Compound & Case & Method & Remark & O 1s XPS binding energy referred to the vacuum level of the surface before adsorption and calibrated to a single measured peak [eV] & ΔBE(O 1s) vs. the substrate peak [eV] & Initial-state O 1s chemical shift referenced to the substrate signal [eV] & Final-state component of the O 1s CLS (referenced to the substrate line) [eV] \\
\hline
(101)-oriented α-cristobalite SiO₂ with a single-silanol surface concentration of 4.9 × 10¹⁴ cm⁻² & surface O atom (bonded to H and Si, and to Ge of the adsorbate; donating an H bond to O; level with the adsorbate-free surface's top heavy atom) beside intact adsorbed GeF4, coverage = 0.61/nm2 & r2SCAN ΔSCF on r2SCAN+rVV10 geometries & its lab check passed, but had no case like this; at best metastable, as a reacted form is lower & 539.58 & 1.61 & 1.35 & 0.26 \\